DFT results

At the r2SCAN molecular dynamics level, the recoil ejection of Mo from the surface of uncovered Mo(110) substrate (kick along the outward normal to the Mo atom, which has 10 Mo-Mo bonds to the surface and is outermost, 0.84 nm² cell at 0 K, one trajectory after a recoil of 8.041 eV) shows a spin moment inside the atomic spheres of the molybdenum at 14.4 fs of 0.00 Bohr magnetons, a spin moment inside the atomic spheres of the molybdenum at 26.79 fs of 2.06 Bohr magnetons, a spin moment inside the atomic spheres of the molybdenum at 43.26 fs of 3.20 Bohr magnetons, a spin moment inside the atomic spheres of the molybdenum at 62.05 fs of 3.86 Bohr magnetons, a spin moment inside the atomic spheres of the molybdenum at 80.08 fs of 4.12 Bohr magnetons and a spin moment inside the atomic spheres of the molybdenum at 105.96 fs of 4.32 Bohr magnetons.